crystal; space group; functional; calculated lowest direct bandgap [eV]; calculated Eg^SOC [eV]; calculated minimum direct band gap with spin-orbit coupling [eV]
V₂Bi₄O₁₁; P1̄; HSE06 hybrid DFT; 3.30; 3.17; 3.17
AuLaTeS; Pbcm; HSE06 hybrid DFT; 1.35; 1.05; 1.26